Simulation summary

| Formula | Symmetry | Case | Functional | Remark | Result |
|---|---|---|---|---|---|
| LaRh(BO3)2 | R-3 | - | r2SCAN meta-GGA | - | per-axis rms displacement of La atoms from equilibrium at 298 K 0.087 angstrom; per-axis rms displacement of Rh atoms from equilibrium at 298 K 0.064 angstrom; per-axis rms displacement of B atoms from equilibrium at 298 K 0.078 angstrom; per-axis rms displacement of O atoms from equilibrium at 298 K 0.096 angstrom |
| strontium aluminate (SrAl2O4) | Ama2 | p-type transport | HSE06 with spin–orbit coupling | - | thermopower at room temperature for a doping level of 1e+18 cm⁻³ 692 μV/K; thermopower at room temperature for a doping level of 1e+19 cm⁻³ 494 μV/K; thermopower at room temperature for a doping level of 1e+20 cm⁻³ 302 μV/K; thermopower at room temperature for a doping level of 1e+21 cm⁻³ 136 μV/K |
| CaCdSn | P-62m | - | HSE06 with spin–orbit coupling | - | conductivity-to-relaxation-time ratio (undoped, a direction, 300 K) 30 ×10¹⁸ per Ω m s; conductivity-to-relaxation-time ratio (undoped, a direction, 600 K) 32 ×10¹⁸ per Ω m s; conductivity-to-relaxation-time ratio (undoped, a direction, 900 K) 37 ×10¹⁸ per Ω m s; conductivity-to-relaxation-time ratio (undoped, c direction, 300 K) 24 ×10¹⁸ per Ω m s; conductivity-to-relaxation-time ratio (undoped, c direction, 600 K) 27 ×10¹⁸ per Ω m s; conductivity-to-relaxation-time ratio (undoped, c direction, 900 K) 33 ×10¹⁸ per Ω m s |
| KErO2 | R-3m | electrons | r²SCAN with spin–orbit coupling | - | thermopower at 600 K for a doping level of 1e+18 cm⁻³ -635 μV/K; thermopower at 600 K for a doping level of 1e+19 cm⁻³ -437 μV/K; thermopower at 600 K for a doping level of 1e+20 cm⁻³ -244 μV/K; thermopower at 600 K for a doping level of 1e+21 cm⁻³ -91 μV/K |
| K3BAs2 | C2/c | at a temperature of 300 K | r²SCAN+rVV10 | - | κ_lat (a axis) 0.87 W/(m·K); κL,b 0.63 W/(m·K); lattice thermal conductivity κl in the c direction 0.93 W/(m·K) |
| Ga4As3P | P-43m | - | r²SCAN with spin–orbit coupling | - | undoped Seebeck coefficient at 900 K -405 μV/K |
| BiScWO6 | P-31c | - | r2SCAN meta-GGA | has imaginary modes; without LO-TO splitting | highest Γ-point phonon frequency 787 cm^-1 |
| Sr2Cu(OH)6 | P21/c | - | r2SCAN meta-GGA | - | shortest O–H bond length 0.97 angstrom; shortest Cu–O bond length 1.96 angstrom; shortest Sr–O bond length 2.50 angstrom |
| delta′-strontium metasilicate | - | - | r2SCAN meta-GGA | - | position of the strongest infrared absorption band 897 cm^-1; band strength A of the most intense IR absorption 524 km/mol; IR intensity summed over all modes 3183 km/mol; highest polar LO phonon frequency 1096 cm^-1 |
| GdTa3O9 | P21/m | - | r2SCAN meta-GGA | has imaginary modes | lowest phonon frequency ω_min (imaginary shown as negative) -45 cm^-1; max. phonon frequency 962 cm^-1 |
| SnGe3S4 | Pm | at a temperature of 600 K | r²SCAN+rVV10 | - | κ_lat (a axis) 1.2 W/(m·K); κL,b 3.4 W/(m·K); lattice thermal conductivity κl in the c direction 0.74 W/(m·K) |
| Nb2O2F3 | C2/c | - | r2SCAN meta-GGA | - | max. phonon frequency 759 cm^-1; arithmetic mean of the phonon frequencies 323 cm^-1; first-moment Debye temperature 619 K; phonon zero-point energy EZP 60.0 meV atom⁻¹; specific heat at constant volume at 298 K 0.511 J/(g K) |
| Ag2AsPS4 | P1 | - | r²SCAN+rVV10 and r²SCAN | signs depend on the cell's orientation | piezoelectric coefficient e31 -0.03 C m⁻²; piezoelectric coefficient e32 -0.03 C m⁻²; piezoelectric coefficient e33 -0.07 C m⁻²; piezoelectric coefficient e34 -0.09 C m⁻²; piezoelectric coefficient e35 -0.09 C m⁻²; piezoelectric coefficient e36 0.01 C m⁻² |
| HgCdTe2 | Pmn21 | p-type transport | r²SCAN with spin–orbit coupling | The undoped crystal's own electrons and holes change the coefficient by 10 μV/K or more up to 10¹⁸ per cm³ at 300 K, up to 10¹⁹ at 600 K and up to 10²⁰ at 900 K, and the second set's often at heavier doping and lower temperature too. Those values, of which some even have their sign reversed, hang on the gap, and on giving electrons and holes the same relaxation time. r2SCAN usually makes a gap too narrow. HSE06 gives these bands a gap of 0.45 eV | thermopower at room temperature for a doping level of 1e+18 cm⁻³ 278 μV/K; thermopower at room temperature for a doping level of 1e+19 cm⁻³ 227 μV/K; thermopower at room temperature for a doping level of 1e+20 cm⁻³ 102 μV/K; thermopower at room temperature for a doping level of 1e+21 cm⁻³ 26 μV/K |
| AgInTe2 | P-4m2 | - | r²SCAN with spin–orbit coupling | The undoped crystal's own electrons and holes change the coefficient by 10 μV/K or more up to 10¹⁸ per cm³ at 300 K, up to 10¹⁹ at 600 K and up to 10²⁰ at 900 K, and the second set's often at heavier doping and lower temperature too. Those values, of which some even have their sign reversed, hang on the gap, and on giving electrons and holes the same relaxation time. r2SCAN usually makes a gap too narrow. HSE06 gives these bands a gap of 0.45 eV | σ/τ at zero doping and T = 300 K 0.076 ×10¹⁸ per Ω m s; σ/τ at zero doping and T = 600 K 0.53 ×10¹⁸ per Ω m s; σ/τ at zero doping and T = 900 K 1.4 ×10¹⁸ per Ω m s |
| Y3NTe3 | P21/c | - | r²SCAN with spin–orbit coupling | - | undoped Seebeck coefficient at 900 K 345 μV/K |
| PrSn2 | Cmmm | - | r2SCAN meta-GGA | - | Drude plasma frequency in the a direction 4.9 eV; plasma energy ħω_p in the b direction 3.6 eV; c-axis plasma frequency 4.6 eV |
| monoclinic double perovskite Sr2InNbO6 | - | - | r2SCAN meta-GGA | - | position of the strongest Raman peak 253 cm^-1; % of total integrated Raman intensity in the dominant peak 16; scattering efficiency of the strongest Raman line 45 ×10⁻⁹ per cm per sr; summed Raman efficiency ΣS_i (all peaks) 270 ×10⁻⁹ per cm per sr; average high-frequency dielectric constant ε∞ 4.33 |
| glaserite-type K3ErV2O8 | P-3m1 | free carriers (electrons) | HSE06 hybrid DFT | - | thermopower at 900 K for a doping level of 1e+18 cm⁻³ -764 μV/K; thermopower at 900 K for a doping level of 1e+19 cm⁻³ -566 μV/K; thermopower at 900 K for a doping level of 1e+20 cm⁻³ -368 μV/K; thermopower at 900 K for a doping level of 1e+21 cm⁻³ -180 μV/K |
| CuGa5O8 | F-43m | - | r2SCAN meta-GGA | - | shortest Ga–O bond length 1.92 angstrom; shortest Cu–O bond length 1.99 angstrom |
| ThSnI6 | P-31c | - | r²SCAN+rVV10 | without LO-TO splitting | highest Γ-point phonon frequency 162 cm^-1 |
| Mn3Ni | P63/mmc | - | r2SCAN meta-GGA | - | max. phonon frequency 302 cm^-1; arithmetic mean of the phonon frequencies 186 cm^-1; first-moment Debye temperature 356 K; largest gap in the vibrational density of states (VDOS) 0 cm^-1; phonon zero-point energy EZP 34.5 meV atom⁻¹; specific heat at constant volume at 298 K 0.416 J/(g K) |
| Gd3BiO3 | C2/m | at a temperature of 300 K | r2SCAN meta-GGA | - | κ_lat (a axis) 2.3 W/(m·K); κL,b 3.5 W/(m·K); lattice thermal conductivity κl in the c direction 1.8 W/(m·K) |
| Zr2Zn | I4/mmm | Zr 3d5/2 core level | HSE06 hybrid DFT | - | binding energy with respect to EF 178.01 eV |
| AlTi4N3 | P63/mmc | - | r2SCAN meta-GGA | - | average linear thermal expansion coefficient at 1300 K 9.6 ppm/°C |
| BaAgScS3 | P21/m | free carriers (electrons) | HSE06 with spin–orbit coupling | - | thermopower at 900 K for a doping level of 1e+18 cm⁻³ -586 μV/K; thermopower at 900 K for a doping level of 1e+19 cm⁻³ -389 μV/K; thermopower at 900 K for a doping level of 1e+20 cm⁻³ -197 μV/K; thermopower at 900 K for a doping level of 1e+21 cm⁻³ -56 μV/K |
| double perovskite barium gadolinium niobate | I4/m | - | r2SCAN meta-GGA | - | formation energy -3.3 eV atom⁻¹ |
| AgHg2InS4 | I-42m | free carriers (electrons) | r²SCAN with spin–orbit coupling | The undoped crystal's own electrons and holes change the coefficient by 10 μV/K or more up to 10¹⁸ per cm³ at 600 K and up to 10¹⁹ at 900 K, and the second set's often at heavier doping and lower temperature too. Those values hang on the gap, and on giving electrons and holes the same relaxation time. r2SCAN usually makes a gap too narrow. HSE06 gives these bands a gap of 0.90 eV | thermopower at room temperature for a doping level of 1e+18 cm⁻³ -152 μV/K; thermopower at room temperature for a doping level of 1e+19 cm⁻³ -54 μV/K |
| magnesium triflate (MgC2S2O6F6) | R-3 | - | r²SCAN+rVV10 | - | percentage lattice strain Δa/a at 1% volume dilatation 0.39; Δc/c0 in percent at a ΔV/V0 of 1% 0.23 |
| Ba2Mg3F10 | C2/m | at a temperature of 300 K | r2SCAN meta-GGA | - | κ_lat 1.7 W/(m·K); isotopically pure κph 1.7 W/(m·K); κph with boundary scattering for 100 nm grains 1.5 W/(m·K); phonon thermal diffusivity Dph 0.62 mm²/s; volumetric specific heat at constant volume 2.67 MJ/(m³ K); anharmonic phonon line width in % of frequency (heat-capacity-weighted average) 4.2 |
| NaCl-type gadolinium phosphide | - | - | r2SCAN meta-GGA | - | magnetic moment per atom 0.0 Bohr magnetons per atom |
| zinc tetraborate (ZnB4O7) | Cmcm | - | r2SCAN meta-GGA | - | max. phonon frequency 1355 cm^-1; highest Γ-point LO phonon wavenumber 1355 cm^-1; arithmetic mean of the phonon frequencies 656 cm^-1; first-moment Debye temperature 1259 K; largest gap in the vibrational density of states (VDOS) 0 cm^-1; phonon zero-point energy EZP 122.0 meV atom⁻¹ |